[r2SCAN+rVV10] W_5 cluster on α-cristobalite SiO2(101) with 4.9 Si-CH3 groups per nm², most stable cluster geometry obtained, surface reaction not included (remark: this method missed its lab check; rests on an intact structure that is metastable against reacting with the surface): average adatom–adatom binding energy per atom of the cluster, isolated-adatom reference (positive = attractive) = 3.83 eV, detachment energy of one atom to an isolated adatom = 5.83 eV, fragmentation energy into adsorbed clusters of 3 and 2 atoms = 7.14 eV
[r2SCAN+rVV10] Ag_4 on hydroxylated α-Al2O3(0001) (15.3 bridging OH nm⁻²), most stable cluster geometry obtained, surface reaction not included (remark: this method missed its lab check): average adatom–adatom binding energy per atom of the cluster, isolated-adatom reference (positive = attractive) = 1.03 eV, detachment energy of one atom to an isolated adatom = 1.72 eV, per-atom energy with the bulk metal as zero = 1.50 eV, E_b/n relative to isolated gas-phase atoms (positive = bound) = 1.67 eV, fragmentation energy into adsorbed clusters of 2 and 2 atoms = 0.95 eV
[r2SCAN+rVV10] Mo_6 cluster on monolayer WSe2, most stable cluster geometry obtained, surface reaction not included (remark: this method missed its lab check): average adatom–adatom binding energy per atom of the cluster, isolated-adatom reference (positive = attractive) = 2.41 eV, detachment energy of one atom to an isolated adatom = 3.58 eV, per-atom energy with the bulk metal as zero = 2.86 eV, E_b/n relative to isolated gas-phase atoms (positive = bound) = 3.13 eV, fragmentation energy into adsorbed clusters of 3 and 3 atoms = 5.70 eV
[RPBE] W(110)-supported Pd4 cluster, most stable cluster geometry obtained, surface reaction not included (remark: the same calculation in r2SCAN+rVV10 missed its lab check): average adatom–adatom binding energy per atom of the cluster, isolated-adatom reference (positive = attractive) = 0.03 eV, detachment energy of one atom to an isolated adatom = 0.06 eV, E_b/n relative to isolated gas-phase atoms (positive = bound) = 4.01 eV, fragmentation energy into adsorbed clusters of 2 and 2 atoms = 0.11 eV
[rev-vdW-DF2] 6-atom Mo nanocluster on a bare rutile TiO2(110) support, most stable cluster geometry obtained, surface reaction not included (remark: the same calculation in r2SCAN+rVV10 missed its lab check; depends on the slab's thickness): average adatom–adatom binding energy per atom of the cluster, isolated-adatom reference (positive = attractive) = 1.86 eV, detachment energy of one atom to an isolated adatom = 1.94 eV, per-atom energy with the bulk metal as zero = 1.86 eV, E_b/n relative to isolated gas-phase atoms (positive = bound) = 4.90 eV, fragmentation energy into adsorbed clusters of 4 and 2 atoms = 2.97 eV, fragmentation energy into adsorbed clusters of 3 and 3 atoms = 3.49 eV
[RPBE] Ir5 cluster adsorbed on clean TiN(100), most stable cluster geometry obtained, surface reaction not included (remark: the same calculation in r2SCAN+rVV10 missed its lab check; a larger cell may hold a lower, longer shape): average adatom–adatom binding energy per atom of the cluster, isolated-adatom reference (positive = attractive) = 1.04 eV, detachment energy of one atom to an isolated adatom = 1.15 eV, per-atom energy with the bulk metal as zero = 1.59 eV, E_b/n relative to isolated gas-phase atoms (positive = bound) = 4.94 eV, fragmentation energy into adsorbed clusters of 3 and 2 atoms = 1.83 eV
[RPBE] a 2-atom Bi cluster on Ru(0001), with a quarter layer of O in hcp hollows (2×2), lowest form found, unreacted with the surface (remark: the same calculation in r2SCAN+rVV10 missed its lab check): average adatom–adatom binding energy per atom of the cluster, isolated-adatom reference (positive = attractive) = -0.15 eV, detachment energy of one atom to an isolated adatom = -0.29 eV, E_b/n relative to isolated gas-phase atoms (positive = bound) = 2.86 eV
[GGA-PBEsol] a 2-atom Al cluster on Al(111), lowest form found, unreacted with the surface (remark: the same calculation in r2SCAN+rVV10 missed its lab check): average adatom–adatom binding energy per atom of the cluster, isolated-adatom reference (positive = attractive) = 0.20 eV, detachment energy of one atom to an isolated adatom = 0.41 eV, per-atom energy with the bulk metal as zero = 0.63 eV, E_b/n relative to isolated gas-phase atoms (positive = bound) = 3.18 eV
[GGA-PBEsol] W_3/Si(100)-(2×1) with each dimer capped by one OH and one H, all OH groups lying along one side of the row, lowest-energy configuration found, surface reaction allowed (remark: the same calculation in r2SCAN+rVV10 missed its lab check; an atom lies within the surface; includes the cost of raising sunken adatoms to the surface; it reacts with the surface, and a lower structure may well be missing): average adatom–adatom binding energy per atom of the cluster, isolated-adatom reference (positive = attractive) = 0.76 eV
[GGA-PBEsol] Cu_2 cluster on monolayer WS2, most stable cluster geometry obtained, surface reaction not included (remark: the same calculation in r2SCAN+rVV10 missed its lab check): average adatom–adatom binding energy per atom of the cluster, isolated-adatom reference (positive = attractive) = 0.44 eV, detachment energy of one atom to an isolated adatom = 0.88 eV, per-atom energy with the bulk metal as zero = 2.12 eV, E_b/n relative to isolated gas-phase atoms (positive = bound) = 1.96 eV
[rev-vdW-DF2] 4-atom Pt cluster on the bare m-HfO2(-111) surface, most stable cluster geometry obtained, surface reaction not included (remark: the same calculation in r2SCAN+rVV10 missed its lab check; rests on an intact structure that is metastable against reacting with the surface): average adatom–adatom binding energy per atom of the cluster, isolated-adatom reference (positive = attractive) = 1.24 eV, detachment energy of one atom to an isolated adatom = 1.74 eV
[rev-vdW-DF2] Ru_2 cluster on monolayer MoSe2, most stable cluster geometry obtained, surface reaction not included (remark: the same calculation in r2SCAN+rVV10 missed its lab check; rests on an intact structure that is metastable against reacting with the surface; a cluster changed between flat and heaped in this method; the flat form isn't level): average adatom–adatom binding energy per atom of the cluster, isolated-adatom reference (positive = attractive) = 0.30 eV, detachment energy of one atom to an isolated adatom = 0.60 eV, per-atom energy with the bulk metal as zero = 4.06 eV, E_b/n relative to isolated gas-phase atoms (positive = bound) = 3.10 eV